Simulation summary

| Formula | Symmetry | Method | Remark | Result |
|---|---|---|---|---|
| Ru2IrNi | Pmm2, No. 25 | MS1 | - | density of states within about 0.2 eV of the Fermi energy 1.124 states/eV per atom; Fermi velocity averaged over the Fermi surface 3.608 10⁵ m/s |
| LiBa2NbO6 | Fm-3m, No. 225 | vdW-DF-C09 | doubtful: it includes the strain energy of another functional's geometry | heat of formation -2.70 eV atom⁻¹ |